Within RPBE on r2SCAN geometries, a struck Ga lattice atom in GaP in F$\bar{4}$3m, No. 216 (E$_{PKA}$ = 17.2 eV, one run, T = 0 K, 144 atoms, CN = 4 (P), initial velocity along [-1 -0.72 0.65], 11° off the PKA→bonded neighbor vector, impact parameter b = 0.5 Å to P 2.3 Å ahead) (remark: not checked against measurements) is found to have a trajectory's peak potential energy above that of the defect-free crystal of 13.56 eV.

A struck Ga lattice atom in InGaAs$_{2}$ (CuAu ordering of the zinc blende lattice, 4-fold coordinated by As, 144-atom cell, 0 K, [0.79 -1 -0.08] recoil 30° away from the closest bond, line 0.6 Å from the Ga atom 4.1 Å ahead, one 13.1 eV event) was studied in RPBE on r2SCAN geometries (remark: not checked against measurements), where its trajectory's peak potential energy above that of the defect-free crystal equals 9.15 eV.